{"compound": "Ca2MgWO6", "space_group": "C2/m", "method": "DFT-r2SCAN", "mean Bader basin volume (Ca) [Å³]": 11.8, "mean Bader basin volume (Mg) [Å³]": 4.4, "mean Bader basin volume (W) [Å³]": 8.4, "mean Bader basin volume (O) [Å³]": 13.3}
{"compound": "La2ScIn2", "space_group": "C2/m, monoclinic", "method": "DFT-r2SCAN", "remark": "metallic, and in good metals electrons carry most of the heat", "bulk over shear modulus": 2.02, "longitudinal sound speed [km/s]": 3.73, "transverse sound speed [km/s]": 2.04, "mean sound speed [km/s]": 2.27, "Debye temperature [K]": 215, "minimum lattice thermal conductivity [W/(m K)]": 0.44}
{"compound": "LiAuCl4 (lithium tetrachloroaurate(III))", "space_group": "C2/c, monoclinic", "method": "r²SCAN shifted to the HSE06 gap", "refractive index at 589 nm (nearly perpendicular to the ab plane)": 2.03, "refractive index at 589 nm (along b)": 2.08, "refractive index at 589 nm (at 3° from a)": 2.17}
{"compound": "C7H6ClNO", "space_group": "P21/c", "method": "r²SCAN+rVV10", "electron density of states mass [m_e]": 12, "effective density of conduction states at 300 K [per cm³]": 1e+21, "distance to the next conduction band [eV]": 0.00, "hole mass [m_e]": 7.4, "hole density of states mass [m_e]": 7.0, "effective density of valence states at 300 K [per cm³]": 4.6e+20}
{"compound": "Sc4MnRh5", "space_group": "P4/mmm, tetragonal", "method": "DFT-r2SCAN", "plasma frequency [eV]": 3.91, "rms Fermi velocity [×10⁵ m/s]": 6.39, "resistivity times mean free path [×10⁻¹⁶ Ω m²]": 22.3, "lowest plasma frequency [eV]": 3.87, "highest plasma frequency [eV]": 3.98, "resistivity times mean free path along best axis [×10⁻¹⁶ Ω m²]": 22.2}
{"compound": "Sc3Bi2Se", "space_group": "C2/m", "method": "r²SCAN+rVV10", "states at Fermi level with spin-orbit coupling [per eV per atom]": 0.45}
{"compound": "Ca2Mn(BO3)2", "space_group": "P-1", "method": "r²SCAN+U", "Neel temperature [K]": 9.8, "mean field temperature [K]": 21, "Curie Weiss temperature [K]": -25, "magnon bandwidth [meV]": 2.3, "fastest magnon speed [km/s]": 1.6, "slowest magnon speed [km/s]": 0.21}
{"compound": "C16H16BClFeO3", "space_group": "P-1, triclinic", "method": "r²SCAN+rVV10", "electrons per atom (filled shells, Fe 3d)": 6.8, "band centre from the valence band top (filled shells, Fe 3d) [eV]": -1.31, "electrons per atom (filled shells, H 1s)": 0.7, "band centre from the valence band top (filled shells, H 1s) [eV]": -5.23, "electrons per atom (filled shells, B 2p)": 1.5, "band centre from the valence band top (filled shells, B 2p) [eV]": -3.84}
{"compound": "Pd2RuF8", "space_group": "C2/m", "method": "DFT-r2SCAN", "shear modulus [GPa]": 17.9, "Young's modulus [GPa]": 48.1, "Poisson ratio": 0.34, "density [g/cm³]": 5.33, "hydrostatic bulk modulus [GPa]": 34.8, "universal anisotropy index": 12}
{"compound": "CaRu3O12", "space_group": "R3c, rhombohedral", "method": "DFT-r2SCAN", "electrons per atom (filled shells, Ru 4d)": 5.1, "band centre from the Fermi level (filled shells, Ru 4d) [eV]": -7.29, "electrons per atom (filled shells, O 2p)": 4.6, "band centre from the Fermi level (filled shells, O 2p) [eV]": -4.41}
{"compound": "Mn2Si2O7", "space_group": "Cmcm, orthorhombic", "method": "r²SCAN+U", "bulk modulus [GPa]": 97}
{"compound": "antiperovskite Ti3TlC", "method": "DFT-r2SCAN", "interband ε2 (3 eV)": 13, "interband ε2 (5 eV)": 15}
{"compound": "La6Ge2Te3S", "space_group": "C2/m, monoclinic", "method": "r²SCAN+rVV10", "states at the Fermi level per eV per atom of its element (La 5d)": 0.56, "states at the Fermi level per eV per atom of its element (La 4f)": 0.078, "states at the Fermi level per eV per atom of its element (Ge 4s)": 0.002, "states at the Fermi level per eV per atom of its element (Ge 4p)": 0.13, "states at the Fermi level per eV per atom of its element (Te 5s)": 0.002, "states at the Fermi level per eV per atom of its element (Te 5p)": 0.066}
{"compound": "LaTh3Bi4", "space_group": "Cmmm", "method": "r²SCAN+rVV10", "states at the Fermi level [per eV per atom]": 0.66}
{"compound": "BiSnF5", "space_group": "Cm", "method": "DFT-r2SCAN", "electron mass (along b) [m_e]": 0.72, "electron mass (at 7° from a) [m_e]": 0.83, "electron mass (at 7° from the normal to the ab plane) [m_e]": 4.2}
{"compound": "LaMgPd4Sb2", "space_group": "R-3m, rhombohedral", "method": "DFT-r2SCAN", "field gradient Vzz (La) [×10²¹ V/m²]": -2.99, "field gradient's asymmetry (La)": 0.00, "quadrupole coupling size (La) [MHz]": 14.9, "highest NQR line (La) [MHz]": 3.19, "field gradient Vzz (Mg) [×10²¹ V/m²]": 0.20, "field gradient's asymmetry (Mg)": 0.00}